DFT results

Task: estimate the DFT-PBEsol result for Cd2SSe (space group P3m1).
Answer: formation energy from the elements -0.6 eV/atom

Q: What does DFT-PBEsol give for PbSnS2 (space group Pmm2)?
A: The formation energy from the elements is -0.5 eV/atom.

Q: What does r2SCAN+SOC give for Sn3Sb5 (space group P4mm) (remark: doubtful: it includes the strain energy of another functional's geometry)?
A: The formation energy from the elements is 0.0 eV/atom.

Task: estimate the DFT-PBE result for FeMn2Pt (space group Pmmm) (remark: not the ground state; doubtful: it includes the strain energy of another functional's geometry).
Answer: formation energy from the elements 0.0 eV/atom

Q: What does DFT-PBE give for 1T-stannic sulfide (remark: doubtful: it includes the strain energy of another functional's geometry)?
A: The formation energy from the elements is -0.4 eV/atom.
Experiment gives it a formation enthalpy of -153.6 kJ/mol (hexagonal, 298.15 K).

Task: estimate the DFT-PBE result for Zr5C2As3 (space group R-3m) (remark: doubtful: it includes the strain energy of another functional's geometry).
Answer: formation energy from the elements -0.9 eV/atom

Task: estimate the DFT (LDA) result for CSi11 (space group P3m1) (remark: doubtful: it includes the strain energy of another functional's geometry).
Answer: formation energy from the elements 0.2 eV/atom

Task: estimate the PET-OMat-S (machine-learned potential) result for TiRuIrAl (space group P4mm).
Answer: formation energy from the elements -0.9 eV/atom

Q: What does DFT-r2SCAN give for Zn6Te5Se (space group P31m)?
A: The formation energy from the elements is -0.6 eV/atom.

Task: estimate the PBE+D3 result for Ga8Te3Se3S2 (space group Cm) (remark: doubtful: it includes the strain energy of another functional's geometry).
Answer: formation energy from the elements -0.6 eV/atom

Task: estimate the PET-OMAD-S (machine-learned potential) result for MoSiAs (space group P4/nmm).
Answer: formation energy from the elements -0.4 eV/atom

Task: estimate the DFT-PBE result for HfZr2TiO8 (space group Pmm2).
Answer: formation energy from the elements -3.3 eV/atom

Task: estimate the DFT-r2SCAN result for NbVC (space group P3m1).
Answer: formation energy from the elements -0.6 eV/atom

Q: What does DFT-PBEsol give for Mo3MnN4 (space group P2/m) (remark: doubtful: it includes the strain energy of another functional's geometry)?
A: The formation energy from the elements is -0.5 eV/atom.

Q: What does DFT (LDA) give for B2NP (space group P-3m1)?
A: The formation energy from the elements is -0.3 eV/atom.

Q: What does DFT-PBEsol give for Ca2MgNiO6 (space group P4/mmm)?
A: The formation energy from the elements is -1.8 eV/atom.